Simulation summary

Compound & Symmetry & System & Theory & Remark & Result \\
\hline
CuAu-I AlGaAs2 & - & -3% biaxial strain in the (110) plane & SevenNet-0+D3(BJ) (machine-learned potential) & - & strain energy 11.88 meV per atom; mean in-plane stress σ_∥ (positive = tensile) -2.769 GPa \\
Li2PbSn & P4/mmm, #123 & -3% uniaxial strain along [110] & vdW-DF-cx & - & lowest optical-branch frequency at the BZ center (negative for an imaginary mode) 24.72 cm⁻¹ \\
VFeSi & Pnma, #62 & - & PBE & - & formation energy -0.48 eV/atom \\
PrVO3 & Pm-3m, #221 & - & PBEsol & doubtful: the run may have ended in a false, metastable or unconverged electronic or spin state & N(E) within ~0.2 eV of E_F 1.780 states/eV per atom; spin polarization around the Fermi energy 77.49 % \\